Computed values

Mn₂Fe₃Ni₃ (R3̄m) was studied in DFT (r2SCAN), where its net magnetization equals 2.2 Bohr magnetons per atom.
FeZnPb₂O₆ (R3) (+3% [0001] uniaxial strain, lateral dimensions fixed) was studied in vdW-DF-cx, where its net magnetization equals 0.4 Bohr magnetons per atom.